Computed values

Q: What does DFT (r2SCAN) give for intermetallic Co$_{2}$AgCu$_{2}$Al$_{5}$(010) surface in Cm, No. 8 (6.0 Å thick film)?
A: The mean nearest-neighbour distance is 2.417 Å, the vertical distance between the film's topmost and bottommost nuclei is 4.348 Å and the closest atom–atom distance is 2.324 Å.

Task: estimate the HISS+SOC result for the (100) surface of AgCuAl2Se4 in I-42m (11.2 Å film).
Answer: ionization potential (IP) 6.52 eV

Q: What does DFT-PBEsol give for the (100) surface of CaTl2Br4 in C2/m (18.3 Å film)?
A: The E$_{vac}$ − E$_{CBM}$ is 2.91 eV.

Q: What does DFT (r2SCAN) give for a neutral Pd vacancy (next to 2 Ir and 10 Pd) in IrPd7 in Fm-3m (32-atom cell, Ir-rich)?
A: The formation enthalpy is 1.38 eV.

Q: What does DFT-PBEsol give for Mn2Fe2CoPd2Ni in Fmmm?
A: The magnetic moment per atom is 1.88 μB per atom.

Q: What does MS-B86bl give for a substitutional C impurity at the N site (site 3 of 3) in Ga$_{4}$Al$_{2}$N$_{5}$P in R3, No. 146 (site fraction 1/10) (remark: doubtful: the moment doesn't fit the electron count, so bands are partly filled on this k-mesh)?
A: The theoretical widest band gap in the vicinity of the Fermi level is 1.425 eV and the theoretical gap between the highest occupied and lowest unoccupied levels is 0.000 eV.

Task: estimate the hybrid DFT (HSE06) result for a neutral In vacancy (next to 4 S) in AgIn5S4Se4 in P-42m (28-atom cell, from the pure elements) (remark: doubtful: it includes the strain energy of another functional's geometry).
Answer: formation enthalpy 4.98 eV

Q: What does BLYP give for a substitutional Sb impurity at the S site (next to 1 As and 3 Bi) in Bi$_{3}$AsS$_{6}$ in Cmc2$_{1}$, No. 36 (site fraction 1/24) (remark: doubtful)?
A: The net spin magnetic moment per cell is 0.000 μB and the largest atomic spin magnetic moment is 0.000 μB.

Q: What does HISS give for intermetallic BaPt$_{2}$Cd$_{4}$ in P4$_{2}$/mnm, No. 136?
A: The near-Fermi-level density of states (DOS, window half-width ≈ 0.4 eV) is 0.272 states/eV per atom.

Q: What does BEEF-vdW give for the (010) surface of Ba2SrIn2As4 in C2/m (8.7 Å film)?
A: The ionization potential (IP) is 3.36 eV.

Q: What does DFT (r2SCAN) give for Cd substituting for Ag in Ti3Ag in P4/nmm (1 in 8)?
A: The near-Fermi-level density of states (DOS, window half-width ≈ 0.4 eV) is 1.086 states/eV per atom.

Q: What does SevenNet-l3i5+D3(BJ) (machine-learned potential) give for CsRb$_{3}$Pd$_{2}$Se$_{4}$ (cesium rubidium palladium selenide) in Cm, No. 8?
A: The G$_{H}$ is 12.23 GPa, the Young's modulus (Voigt–Reuss–Hill average) is 32.21 GPa, the maximum zone-centre vibrational frequency of the computational cell is 204.5 1/cm, the mixing enthalpy with respect to Immm Rb$_{2}$PdSe$_{2}$ and Immm Cs$_{2}$PdSe$_{2}$ is 4.354 meV atom⁻¹, the VRH Poisson's ratio is 0.317 and the polycrystalline longitudinal sound velocity is 2.986 km s⁻¹.

Task: estimate the DFT (r2SCAN) result for a neutral F interstitial in Fr2CuF6 in Fm-3m (36-atom cell).
Answer: largest atomic spin magnetic moment 0.585 μB

Task: estimate the HSE03 result for a (100)-oriented surface of TaNbWSi$_{6}$ (tantalum niobium tungsten silicide) in Fmm2, No. 42 (4.6 Å thick film).
Answer: near-Fermi-level density of states (DOS, window half-width ≈ 0.2 eV) 0.545 states/eV per atom

Q: What does DFT (r2SCAN) give for a neutral H interstitial in Ca2Pt4NiGe3 in P-4m2 (30-atom cell, from the pure elements)?
A: The formation enthalpy is -0.05 eV.

Q: What does rev-vdW-DF2 give for intermetallic WRh$_{8}$(110) surface in I4/mmm, No. 139 (11.4 Å thick film) (remark: doubtful: it includes the strain energy of another functional's geometry)?
A: The specific surface energy is 2.67 J/m².

Q: What does MEAM (force field) give for intermetallic CoPd$_{3}$ in R$\bar{3}$m, No. 166?
A: The V/N is 13.9 Å3/atom.

Q: What does r²SCAN+SOC give for intermetallic YPdAuAg(100) surface in I$\bar{4}$m2, No. 119 (4.2 Å thick film)?
A: The WF is 4.01 eV.

Task: estimate the hybrid DFT (HSE06) result for the (100) surface of CdHgSSe in Pmn21 (10.6 Å film).
Answer: mean nearest-neighbour distance 2.538 Å, vertical distance between the film's topmost and bottommost nuclei 8.991 Å and closest atom–atom distance 2.456 Å

Q: What does hybrid DFT (HSE06) give for a neutral vacancy on the P sublattice (next to 6 Pd and 3 Sc) in ScPdP (scandium palladium phosphide) in P31m, No. 157 (27-atom supercell, elemental reference states) (remark: doubtful: it includes the strain energy of another functional's geometry)?
A: The formation enthalpy is 2.13 eV.

Q: What does r²SCAN+D3(BJ) give for neutral As on the Al site (site 1 of 5) in GaAl$_{5}$As$_{5}$Sb in P3m1, No. 156 (48-atom supercell, elemental reference states)?
A: The formation enthalpy is 2.55 eV.

Q: What does HSE12s give for a (001)-oriented film of intermetallic Y$_{3}$Cu$_{2}$Zn$_{4}$ (film thickness ~8 Å, plane indexed on the ordered lattice, Sc replacing the outermost Y atoms)?
A: The near-Fermi-level density of states (DOS, window half-width ≈ 0.2 eV) is 0.671 states/eV per atom.

Q: What does hybrid DFT (HSE06) give for a substitutional In impurity at the Si site (next to 1 Si, 5 Ti and 3 Zr) in Zr$_{2}$Ti$_{3}$Si$_{4}$ (zirconium titanium silicide) in P2$_{1}$/c, No. 14 (site fraction 1/16)?
A: The substitutional energy is 2.65 eV.

Task: estimate the optB86b-vdW result for Zr$_{4}$CoIrPt$_{2}$Cu$_{4}$Al$_{4}$ in I$\bar{4}$2m, No. 121 (remark: doubtful: it includes the strain energy of another functional's geometry).
Answer: mixing enthalpy with respect to P$\bar{4}$m2 Zr$_{2}$IrPtCu$_{2}$Al$_{2}$ and P$\bar{4}$m2 Zr$_{2}$CoPtCu$_{2}$Al$_{2}$ -3.242 meV atom⁻¹